clean Cu(111), ordered monolayer of the phosphonic acid C12H11O3P (R-PO(OH)2 → RPO3H* + ½ H2, R = biphenyl-4-yl), 3.64 molecules/nm², 1 per cell
functional: r2SCAN+rVV10 on rev-vdW-DF2 geometries
remark: this kind of calculation missed its lab check; such changes were mostly too negative
work function change upon coating: -1.05 eV